Computed values

When 2H-tin(IV) sulfide is calculated with LDA, the B0 is 44 GPa. When SnS2 (P-3m1) is measured, the bulk modulus is 27.9 GPa.

When InGa2As3 (space group Imm2) (+1% biaxial strain in the (010) plane, other dimensions held) is calculated with GFN1-xTB (tight binding) (remark: without LO-TO splitting), the maximum zone-center phonon frequency (no LO-TO splitting) is 244 cm-1.

When ReSSe (space group No. 186) (at 1 GPa) is calculated with r²SCAN (remark: doubtful: the k-mesh, or the interpolation on it, may be too coarse), the density of states N(E) averaged over approximately EF ± 0.2 eV is 0.685 states/eV per atom.

We ran LDA on hafnium dioxide (space group No. 137) (at 12 GPa) and found that its ⟨ε∞⟩ is 5.122. Experiment gives HfO2 (phase not stated) at ambient pressure an electronic permittivity of 4 (refractive index squared).

When CdHgBeTe3 (space group P3m1) (-0.75% uniaxial strain along [1-100]) is calculated with MACE-MPA-0 (machine-learned potential), the average volume per atom is 32.0 Å³/atom.

When niobium monophosphide (space group No. 109) (+2% biaxial strain in the (001) plane) is calculated with PET-MAD-S 1.6+D3(BJ) (machine-learned potential), the strain energy Es is 12.23 meV atom⁻¹ and the average of the two in-plane principal stresses (tension taken as positive) is 6.072 GPa.

When CdZn5S3Se3 (space group P3m1) is calculated with Stillinger-Weber (force field), the B0 is 74 GPa.

We ran MS2 on Cd₃In₂Ge₃C₂ (space group No. 187) (at 3 GPa) and found that its density of states N(E) averaged over approximately EF ± 0.2 eV is 0.396 states/eV per atom.

When hexagonal gadolinium(III) oxide (space group No. 164) (+1% biaxial strain in the (0001) plane) is calculated with PET-OMat-S (machine-learned potential), the strain energy Es is 2.317 meV atom⁻¹ and the average of the two in-plane principal stresses (tension taken as positive) is 2.515 GPa.

When an isolated sheet of Sb₂SSeTe (+3% biaxial strain in its plane) is calculated with PBE, the frequency of the lowest Γ-point optical mode (negative values denote imaginary frequencies) is 19.83 cm-1.

We ran HSE06@PBE on stannic oxide (space group No. 154) and found that its calculated band gap is 3.28 eV. In the lab, SnO2 (P42/mnm) shows a band gap of 3.5 eV (n-type electrode).

When beryllium dihydride (space group No. 152) is calculated with SevenNet-l3i5 (machine-learned potential), the frequency of the lowest Γ-point optical mode (negative values denote imaginary frequencies) is 253.7 cm-1.

When CoCuIn₂ (space group No. 187) (at 9 GPa) is calculated with PBEsol, the unit cell dimension a is 2.942 Å, the c is 8.068 Å, the mass density is 9.667 g cm⁻³, the avg. NN distance rNN is 2.611 Å, the shortest Cu–neighbor distance in the first coordination shell is 2.689 Å and the maximum first-shell Cu–neighbour separation r_max is 2.942 Å.

When an isolated sheet of GeSnS₂Se₂ is calculated with PBE, the ionization potential (IP) is 6.12 eV.

When Ba2CaTi3O9 (space group Amm2) (+1.5% biaxial strain in the (001) plane) is calculated with MACE-MPA-0+D3(BJ) (machine-learned potential), the average volume per atom is 12.8 Å³/atom.

We ran PBE on CuAlSiSe₄ (space group No. 82) (-3% biaxial strain in the (001) plane) and found that its frequency of the lowest Γ-point optical mode (negative values denote imaginary frequencies) is 74.59 cm-1.

When In4GeO8 (space group C2/m) is calculated with PBEsol, the calculated band gap is 1.05 eV.

When TaCo₃ (space group No. 221) (on the lattice of TaRu3) is calculated with PBE, the c12 is 62.84 GPa, the c44 is 78.16 GPa, the largest local magnetic moment (spin contribution) is 0.828 μ_B, the Poisson's ratio (Voigt–Reuss–Hill average) is 0.240, the longitudinal sound velocity vl (polycrystalline) is 3.837 km/s and the polycrystalline transverse sound velocity is 2.244 km/s.

We ran PBEsol on indium(III) nitride (space group No. 216) (remark: doubtful: it includes the strain energy of another functional's geometry) and found that its ΔHf is -0.02 eV per atom. Experiment gives InN (P63mc) a formation enthalpy of -4.8 kcal/mol (298 K).

We ran PBE on ordered Hg₀.₂₅Zn₀.₇₅S (space group No. 156) (remark: without LO-TO splitting) and found that its maximum zone-center phonon frequency (no LO-TO splitting) is 321 cm-1.

When Au₆CSi₂ (space group No. 189) is calculated with PET-OMat-S (machine-learned potential), the frequency of the lowest Γ-point optical mode (negative values denote imaginary frequencies) is -40.71 cm-1.

We ran PBEsol on InGaPAs (space group No. 156) (-2.4% biaxial strain in the (0001) plane) and found that its lattice strain perpendicular to the (0001) planes is 1.167 %.

We ran PBEsol on TiWAl₄ (space group No. 38) and found that its density of states N(E) averaged over approximately EF ± 0.2 eV is 0.606 states/eV per atom.

We ran GFN1-xTB (tight binding) on ordered Mo₀.₇₅W₀.₂₅Se₂ (space group No. 44) (+1.2% biaxial strain in the (010) plane) and found that its directionally averaged hole effective mass (harmonic mean) is 0.921 mₑ, its strain energy Es is 2.809 meV atom⁻¹ and its average of the two in-plane principal stresses (tension taken as positive) is 1.890 GPa.

We ran RPBE on GaAlCO (space group P3m1) (remark: doubtful: the average over energy may be far from the value at the Fermi level itself, and can even change the other way) and found that its density of states N(E) averaged over approximately EF ± 0.2 eV is 0.122 states/eV per atom.

We ran MACE-MPA-0 (machine-learned potential) on InSe (space group Pnnm) and found that its average volume per atom is 28.7 Å³/atom.

When Cd₂ZnSSe₂ (space group No. 8) (+2% biaxial strain in the (100) plane, other dimensions held) is calculated with HSE06@PBE (remark: doubtful: the k-mesh, or the interpolation on it, may be too coarse), the calculated minimum vertical band gap is 1.521 eV.

When Ni3Al4 (space group C2/m) (+0.5% uniaxial strain along [010]) is calculated with PBEsol, the average volume per atom is 14.0 Å³/atom.

We ran PBEsol on fluorite-type PtSn₂ (remark: without LO-TO splitting) and found that its maximum zone-center phonon frequency (no LO-TO splitting) is 144 cm-1.

We ran PBEsol on ordered Sn₀.₂₅Ge₀.₇₅ (space group No. 164) (+1.6% biaxial strain in the (0001) plane) and found that its strain energy Es is 5.343 meV atom⁻¹ and its average of the two in-plane principal stresses (tension taken as positive) is 2.000 GPa.

We ran PBEsol on NbTeF₂ (space group No. 123) (+3.6% biaxial strain in the (001) plane, other dimensions held) and found that its frequency of the lowest Γ-point optical mode (negative values denote imaginary frequencies) is 69.46 cm-1.

We ran revPBE+D3(BJ) on ordered GaSe₀.₅S₀.₅ (space group No. 187) (+1% uniaxial strain along [1-100]) and found that its electron effective mass is 0.17 mₑ.